[PBE] HfZrTi2O8 (Pm), -0.8% biaxial strain in the (001) plane: energy relative to the unstrained structure = 0.813 meV/atom, ⟨σ∥⟩ (tension positive) = -0.785 GPa
[PET-OMat-S (machine-learned potential)] Pt2Co3Si10 (R-3m) (remark: without LO-TO splitting): highest phonon wavenumber at q = 0 (without LO–TO splitting) = 389 cm⁻¹
[PET-OMAD-S+D3(BJ) (machine-learned potential)] ordered InSe0.25S0.75 (#1), ε_biax = +0.75% in the (001) plane: volume per atom = 22.2 A^3/atom
[LDA] Sc4Te2Se (#166), ε_biax = -1% in the (0001) plane: N(E) within ~0.2 eV of EF = 0.994 states/eV per atom
[LDA] PtCuAl4 (#123), at 6 GPa: calculated E_gap = 0.00 eV
[PBE] YSc2N3 (P-3m1) (remark: doubtful): elastic tensor component C44 = 131.1 GPa, Voigt-Reuss-Hill Poisson ratio ν_VRH = 0.202, polycrystalline longitudinal sound velocity = 8.604 km s⁻¹, speed of sound (shear waves, polycrystal) = 5.258 km s⁻¹, elastic Debye temperature θD = 743.2 K
[PBE] layered hexagonal aluminium nitride (#194), ε_biax = -1.5% in the (10-10) plane: energy relative to the unstrained structure = 4.375 meV/atom, ⟨σ∥⟩ (tension positive) = -4.752 GPa
[PBEsol] CoAg (#187), opposite spins on successive (10-11) layers: volume per atom = 13.7 A^3/atom
[Stillinger-Weber (force field)] Cd3ZnS2Se2 (#6), +1.5% strain applied along the [010] axis: energy relative to the unstrained structure = 1.618 meV/atom, uniaxial stress (+ tensile, − compressive) = 1.406 GPa
[PBEsol] LaAl2GaO6 (#146) (remark: without LO-TO splitting): highest phonon wavenumber at q = 0 (without LO–TO splitting) = 723 cm⁻¹
[r2SCAN] Sr2HfRuO6 (#12), ε_biax = +3% in the (001) plane: volume per atom = 13.3 A^3/atom
[HSE03] KLaSn2Se6 (#123): calculated E_gap = 0.00 eV
[PBE] NbRu4MoC6 (#187), uniaxial [0001] strain of +4.5%, laterally clamped: N(E) within ~0.4 eV of EF = 0.563 states/eV per atom
[PBE] NbTi3Si2Ge2 (#47): volume per atom = 15.8 A^3/atom
[PET-OMAD-S (machine-learned potential)] ordered Al1.5Ga0.5O3 (#8), ε_biax = +1.5% in the (010) plane: energy relative to the unstrained structure = 5.592 meV/atom, ⟨σ∥⟩ (tension positive) = 5.933 GPa
[PET-OMAD-S (machine-learned potential)] B2 rhodium aluminide: volume per atom = 13.1 A^3/atom
[HSE03] Pb2HfTiO6 (#107): calculated E_gap = 3.23 eV
[PBE+D2] InY2AlN4 (#156) (remark: doubtful): average ε∞ = 6.784
[LDA] rhodochrosite (MnCO3) (R-3c), +1.5% shear strain between [0001] and [11-20] (remark: not the ground state): calculated E_gap = 1.95 eV
[HSE06@PBE] Ga2AlP3 (P3m1), +2% biaxial strain in the (0001) plane: calculated E_gap = 2.12 eV
[PBE] MgCd7Se3Te5 (#8), -0.5% strain applied along the [010] axis: energy relative to the unstrained structure = 0.109 meV/atom, uniaxial stress (+ tensile, − compressive) = -0.195 GPa
[r²SCAN+rVV10] NiAs-type BiNi: N(E) within ~0.2 eV of EF = 0.633 states/eV per atom, mean Fermi speed = 6.029 10⁵ m/s
[r2SCAN] Sr2OCl2 (#65), at 3 GPa: unit-cell edge length a = 4.956 Å, unit cell dimension b = 13.34 Å, c = 3.423 Å, mass density = 3.846 g/cc, nearest-neighbor distance averaged over all atoms = 2.659 Å, minimum first-shell distance around O = 2.382 Å
[GFN1-xTB (tight binding)] WMo3S4Se4 (#6), ε_biax = +1% in the (001) plane (remark: doubtful: it relaxed to a cell whose proportions differ from the given one's by over 8%): effective mass of electrons = 0.84 m₀